{"compound": "the reaction CH3CH2I* → CH3CHI* + H* on Ru(0001) precovered with 1.3 hfac per nm²", "system": "1.59 nm² cell, hfac: hexafluoroacetylacetonate", "method": "rev-vdW-DF2", "remark": "this method missed its lab check on clean surfaces' barriers; any barrier to entering the layer is left out; only an estimate, as no saddle converged; further bonds break past the saddle", "apparent activation energy relative to the gas-phase reactant [eV]": -1.10}
{"compound": "dissociation of adsorbed CH3OH into adsorbed CH2OH and H on Cl-precovered Mo(110) (5.3 Cl atoms per nm²)", "system": "slab cell with a surface area of 1.12 nm²", "method": "optB88-vdW//rev-vdW-DF2", "remark": "the same calculation in rev-vdW-DF2 missed its lab check on clean surfaces' barriers; the barrier may be too high, as the path starts above the reactants' lowest state; any barrier to entering the layer is left out", "apparent activation energy relative to the gas-phase reactant [eV]": 0.32}
{"compound": "Cl loss from SiH2Cl2* to give SiH2Cl* and Cl* on the Si-terminated (112) facet of tetragonal-phase WSi2 already carrying 12.9 O adatoms per nm²", "system": "slab cell with a surface area of 1.24 nm²", "method": "RPBE//rev-vdW-DF2", "remark": "the barrier may be too high, as the path starts above the reactants' lowest state; the surface itself rearranges; the layer rearranges into a higher form than its reference, and a lower one may exist; may include a further rebuilding of the surface", "apparent activation energy relative to the gas-phase reactant [eV]": 3.05}
{"compound": "H2O* dissociation to OH* and H* on Rh(211) with 1.7 preadsorbed methylcyclopentadienyl groups per nm²", "system": "slab cell with a surface area of 1.78 nm²", "method": "RPBE//rev-vdW-DF2", "remark": "the layer has a lower arrangement that the search missed; counts from the reactant's rearranged layer; any barrier to entering the layer is left out", "apparent activation energy relative to the gas-phase reactant [eV]": 0.75}
{"compound": "reaction Ir(EtCp)(cod)* → Ir(cod)* + (EtCp)* on Ir(111) precovered with 3.7 CO per nm²", "system": "1.61 nm² cell, cod: 1,5-cyclooctadiene", "method": "RPBE//rev-vdW-DF2", "remark": "the barrier may be too high, as the path starts above the reactants' lowest state; any barrier to entering the layer is left out; DFT didn't follow the whole path", "apparent activation energy relative to the gas-phase reactant [eV]": 2.44}
{"compound": "the reaction Si2H6* → SiH3SiH2* + H* on Ru/Si-terminated CsCl-type RuSi(110) precovered with 3.1 PF3 per nm²", "system": "0.97 nm² cell", "method": "r2SCAN+rVV10//rev-vdW-DF2", "remark": "the same calculation in rev-vdW-DF2 missed its lab check on clean surfaces' barriers", "apparent activation energy relative to the gas-phase reactant [eV]": -1.64, "transition-state energy relative to that on the clean surface, both referenced to the gas phase [eV]": 0.90}
{"compound": "the reaction TiCpCl3* → TiCl3* + (Cp)* on Al-terminated γ-TiAl(110) precovered with 7.3 Cl per nm²", "system": "1.37 nm² cell", "method": "rev-vdW-DF2", "remark": "this method missed its lab check on clean surfaces' barriers; the surface itself rearranges; the program warned about an electronic state; counts from the reactant's rearranged layer; the search may have missed a lower arrangement of the layer; may include a further rebuilding of the surface; the layer is metastable; a lower path may have been missed; only an estimate, as no saddle converged", "apparent activation energy relative to the gas-phase reactant [eV]": 1.42}
{"compound": "reaction ScCp2Cl* → ScCpCl* + (Cp)* on Al/Sc-terminated Al3Sc(111) precovered with 2.5 (Cp) per nm²", "system": "slab cell with a surface area of 2.03 nm²", "method": "optB88-vdW//rev-vdW-DF2", "remark": "the same calculation in rev-vdW-DF2 missed its lab check on clean surfaces' barriers; the path may rise further; a lower path may have been missed; only an estimate, as no saddle converged; DFT didn't follow the whole path", "apparent activation energy relative to the gas-phase reactant [eV]": 0.09}
{"compound": "ligand elimination from Al(CH3CH(CH2)CH3)3* to Al(CH3CH(CH2)CH3)2* + CH3CH(CH2)CH3* on the CH2CHCH2-covered (1.8 per nm²) Al/Ni-terminated (110) face of NiAl", "system": "slab cell with a surface area of 1.64 nm²", "method": "optB88-vdW//rev-vdW-DF2", "remark": "the same calculation in rev-vdW-DF2 missed its lab check on clean surfaces' barriers; the barrier may be too high, as the path starts above the reactants' lowest state; the saddle has no imaginary mode on a rigid slab; the layer rearranges into a higher form than its reference, and a lower one may exist; any barrier to entering the layer is left out", "apparent activation energy relative to the gas-phase reactant [eV]": -1.07}
{"compound": "reaction CoCp(CO)2* → Co(cyclo[CCHCHCHCH])(CO)2* + H* on Co/Si-terminated CoSi(100) precovered with 14.1 Si per nm²", "system": "slab cell with a surface area of 1.56 nm²", "method": "rev-vdW-DF2", "remark": "this method missed its lab check on clean surfaces' barriers; the barrier may be too high, as the path starts above the reactants' lowest state; the surface itself rearranges", "apparent activation energy relative to the gas-phase reactant [eV]": 0.12}
{"compound": "MoI4* dissociation into MoI3* and I* on Si-terminated Mo3Si(110) with 14.8 preadsorbed H atoms per nm²", "system": "slab cell with a surface area of 1.35 nm²", "method": "RPBE//rev-vdW-DF2", "remark": "the layer rearranges into a higher form than its reference, and a lower one may exist", "apparent activation energy relative to the gas-phase reactant [eV]": -0.54, "transition-state energy relative to that on the clean surface, both referenced to the gas phase [eV]": 1.17}
{"compound": "the reaction Al(hfac)Cl2* → AlCl2* + hfac* on Al/Cu-terminated θ-CuAl2(101)", "system": "hfac: hexafluoroacetylacetonate", "method": "r2SCAN+rVV10//rev-vdW-DF2", "remark": "the same calculation in rev-vdW-DF2 missed its lab check; DFT didn't follow the whole path", "apparent activation energy relative to the gas-phase reactant [eV]": -0.76}